Computed values

| Compound | Space group | Case | Functional | Remark | Result |
|---|---|---|---|---|---|
| amorphous Ga-Zn oxide (Ga:Zn = 5:1) | - | Zn atom (bonded to 4 O; 2.62 Å from the defect) at interstitial H (charge -1; as a hydroxyl; nearest metals Ga at 2.5 Å, Zn at 2.6 Å, Ga at 2.7 Å, Zn at 2.8 Å and Ga at 3.0 Å) | r²SCAN | such values missed their lab check; a learned potential made the glass; metals trap two of the electrons | ⁶⁷Zn quadrupolar coupling constant C_Q -14.8 MHz; asymmetry parameter η of the electric field gradient tensor 0.14 |
| gallium nitride (GaN) | - | defect pair of Sc on the Ga site and Be on the Ga site (Sc_Ga–Be_Ga), total magnetization (μB): 1 for q = 0, 0 for q = -1 | r²SCAN | one charge would lose its carrier to a band; from an extrapolated curve; such values missed their lab check | relaxation energy in charge state 0, from the equilibrium geometry of charge state -1 0.65 eV; electron–phonon coupling strength (Huang–Rhys factor) in charge state 0, from the geometry of charge state -1 19 |
| Si/Ti-terminated Ti₅Si₃(0001) with one Ti atom 1.1 Å below the surface replaced by In | - | - | rev-vdW-DF2 | this method missed its lab check on pure metals | energy change on replacing one titanium atom with indium drawn from gaseous InH₃ less 3/2 H₂, the removed atom going to solid titanium -0.01 eV; segregation energy ΔE_seg referenced to a like site 3.8 Å beneath the surface (negative values favour this site) -0.47 eV |
| O on N's site with added H near the interface of Al2O3 on GaN(0001) | - | d = 4.1 Å into GaN, interface 1: Ga-polar GaN(0001)/Al₂O₃ | HISS | one site in one model; a metastable level in HSE06; the passivant doesn't stay bonded at the defect; the same calculation in HSE06 missed its lab check | energy of the +1/0 transition level relative to the valence-band edge of GaN 1.55 eV |
| monoclinic gallium(III) oxide | - | Pb on the Ga site (Pb_Ga), Ga site, CN = 6 (O), d_avg = 2.00 Å, M = 0 μB (q = +1), 1 μB (q = 0) | DD-r²SCAN | one charge is never the lowest (negative U); from an extrapolated curve; such values missed their lab check | relaxation energy in charge state 0, from the equilibrium geometry of charge state +1 1.25 eV; electron–phonon coupling strength (Huang–Rhys factor) in charge state 0, from the geometry of charge state +1 30 |
| elementary step SiH₄* → SiH₃* + H* on tetragonal MoSi₂(112) (Si termination) with C₆H₆ pre-adsorbed at 1.8 per nm² | - | slab area 1.65 × 10⁻¹⁴ cm² per cell | RPBE//rev-vdW-DF2 | not checked against measurements; an adsorbed state may be short-lived | reaction energy for separately adsorbed reactants and products -0.61 eV |
| the aqueous cleavage of the W-O bond of WO2(OH)-OWO2OH (a cluster model of WO3) by two HF | - | 3 further explicit waters, etchant at 1 mol/L, its parts already together, an alternative to the lowest path found, a path on which the metal first binds the new group | ωB97M-V/C-PCM//B3LYP-D4 | this method missed its lab check; rough, as a constrained structure stands in for a saddle; the metal has fewer neighbors than in many solids, so may react far more easily than its film; the metal may hold too few waters; ωB97M-V's barriers on metals are below measured ones; forms with a further bridge, which can be much lower, were left out | ΔG‡ at 25 °C (maximum rise in G from the reactants or any prior minimum) 61.5 kJ/mol |
| aluminum nitride (AlN) | - | defect pair of Li on the Al site and Be on the Al site (Li_Al–Be_Al), energetically preferred configuration in each charge state | DD-r²SCAN | the pair may not be bound; not checked against measurements | V_rel (q = -2, EF = VBM) 0.4 Å^3; defect relaxation volume in charge state -2 at EF = E_CBM -13.6 Å^3; sensitivity of the defect formation energy to biaxial tensile strain in the (001) plane, charge state -2, electron chemical potential at the VBM -232 meV/%; strain derivative of the defect formation energy for uniaxial stress along [100] (tensile strain positive), charge state -2, EF at the VBM, minimum over defect orientations -89 meV/%; max. dE_f/dε over orientations (uniaxial stress ∥ [100], tensile ε > 0, q = -2, EF = E_VBM) -75 meV/% |
| free-standing wz-AlN(101̄0) (bulk space group P6_3mc, thickness of 6 cation layers) | - | 3×2 cell, bare, 1 La_Al per 92 Å² cell, dopants in the outermost cation layer | r²SCAN+rVV10 | not checked against measurements | solution energy (taking up rock-salt LaN and giving off wurtzite AlN) -1.291 eV per La; doping-induced change in the vacuum level difference (dopant-side surface minus opposite surface) -1.10 eV |
| Mg-substituted polar orthorhombic HfO₂ with Mg on 6.25% of cation sites and 3.12% of the O sites vacant to compensate it | - | coherently strained (111) film, -2% biaxial, disorder represented by one Hf₃₀Mg₂O₆₂ quasirandom cell, single ferroelectric domain, 1-axis long, 3-axis parallel to the fluorite-referenced polarization | r²SCAN | not checked against measurements | e33 piezoelectric coefficient -1.09 C/m²; e31 piezoelectric coefficient -0.86 C/m²; e32 piezoelectric coefficient -1.16 C/m²; e15 piezoelectric coefficient -0.06 C/m²; e24 piezoelectric coefficient 0.66 C/m² |
| monoclinic HfO2 | P21/c | interstitial Ni, in its lowest form at each charge | DD-r²SCAN | not checked against measurements | ε(+1/0) − Ev 5.29 eV; pressure coefficient of the energy separation from the VBM up to the (+1/0) level -7 meV/GPa; shift per unit pressure of the (+1/0) trap depth measured from the conduction band edge, EC − ET 15 meV/GPa |
| one F atom on free-standing monolayer h-BN, four-atom hole around one N (that N and its three neighbours removed) | - | saddle-point configuration for penetration | r²SCAN+rVV10 | bonds of the sheet break open | vertical distance from the central plane of the sheet 0.01 Å; net Bader charge of fluorine -0.84 e; F magnetic moment integrated in the PAW sphere 0.00 Bohr magnetons; nearest-neighbor distance from guest F to sheet B 1.32 Å; maximum displacement of the membrane atoms 1.20 Å; deformation energy E_def of the sheet 3.44 eV |